With GGA-PBEsol, we obtain for arsenic substituting for oxygen (4-fold site) in cubic Ge2In2O7 (1 out of 28) a cell spin magnetic moment of 1 μB and a largest atomic spin magnetic moment of 0.238 μB.

Calculations on the (10-10) surface of La3NiPd2Sn3 (space group P-62m) (6.6 Å thick layer) with GGA-PBEsol yield a density of states N(E) averaged over approximately EF ± 0.2 eV of 0.842 states/eV per atom.

With MACE-MPA-0 (machine-learned potential), we obtain for AgAl9Cu2Ti3 (space group R3) a maximum zone-centre vibrational frequency of the computational cell of 356.4 cm⁻¹ and an enthalpy of mixing ΔH_mix from the P3m1 end members TiCuAl3 and TiAgAl3 of 4.397 meV/atom.

Calculations on a thin film exposing the (100) face of Cu5Pd7 (~7 Å thick ({10-10} of the parent hexagonal lattice), outermost Cu replaced by Zn) with MGGAC yield a density of states N(E) averaged over approximately EF ± 0.2 eV of 0.863 states/eV per atom.